| Formula | Case | Theory | VBM depth below vacuum [eV] |
|---|---|---|---|
| Sb4SSe3Te2 | two-dimensional structure | DFT-PBE | 5.2 |